## ordered PbCdSe0.5Te1.5 (Pmm2, No. 25)
hybrid DFT (HSE06) results
calculated lowest direct bandgap: 1.188 eV